Calculated properties

BN in F-43m, Mg on B's site next to Si on B's site, charge +1, spin 1/2, about Cs symmetry, nucleus: B with 4 N at 1.53 to 1.56 Å, 1.53 Å from the atom with the most spin, mean of 2 alike; DD-PBE0 on HSE06 geometries; a_iso(¹¹B) -18.4 MHz; b(¹¹B) (A∥ = a + 2b) 1.64 MHz; ¹¹B quadrupolar coupling constant CQ 0.43 MHz; local spin population from Voronoi analysis -0.005 electrons